## Sn2SiS2Se4 [P3m1]
r2SCAN+D3(BJ) results
remark: without LO-TO splitting
ω_max(Γ): 454 cm⁻¹